First-principles data

* HfO2/In-terminated InAs(001), mean line of the regular As atoms inside the InAs in a stack: PBEsol ΔSCF on HSE06 geometries (remark: one small model of the interface) solid-minus-gas difference in arsenic 3d binding energy, taken from the top of the InAs valence band for the solid and from the vacuum level for AsH3 gas -8.17 eV
* pseudomorphic Al0.25Ga0.75As/GaAs(001), mean line of the regular As atoms inside the Al0.25Ga0.75As in a stack: HSE06 ΔSCF (remark: one small model of the interface; the alloy is an ordered stand-in; includes this model's interface dipole) solid-minus-gas difference in arsenic 3d binding energy, taken from the top of the GaAs valence band for the solid and from the vacuum level for AsH3 gas -8.44 eV
* Al2O3/As-terminated GaAs(001), mean line of the regular As atoms inside the GaAs in a stack: HSE06 ΔSCF (remark: one small model of the interface) solid-minus-gas difference in arsenic 3d binding energy, taken from the top of the GaAs valence band for the solid and from the vacuum level for AsH3 gas -8.40 eV